Simulation summary

LAK on r2SCAN geometries run on amorphous InGaZnO4, O atom (bonded to 1 In and 2 Ga; 3.69 Å from the defect) at interstitial H (charge -1; as a hydroxyl; nearest metals Ga at 2.5 Å, Ga at 2.5 Å, Zn at 2.6 Å, Zn at 3.0 Å and In at 3.3 Å) (remark: such values missed their lab check; a learned potential made the glass; it may ionize in a larger cell; metals trap two of the electrons, and in HSE06 such forms are almost never as stable as charge +1; includes a lasting rearrangement of the glass; the sign means little, as η is near 1) finished: ¹⁷O quadrupole coupling C_Q (eQV_zz/h) = -3.97 MHz